Simulation summary

amorphous hydrogenated silicon carbonitride (a-SiCN:H) containing 21 at.% hydrogen (Si46N32C26H28 model), reaction Si-H + HCl → Si-Cl + H2 of one molecule with one Si-H bond, attack at Si with 1 H, 1 N and 2 C nearest neighbors, breaking a typical 1.49 Å bond to H, itself attached to 1 Si
functional: rev-vdW-DF2 on r2SCAN+rVV10 geometries
remark: the same calculation in r2SCAN+rVV10 missed its lab check on reaction energies; the glass is a bond-switching model; other bonds change too; this glass's gap and easiest reactions may be those of defects
reaction energy (relative to the gas-phase molecule and pristine glass, by-product in the gas phase, negative if exothermic): -1.05 eV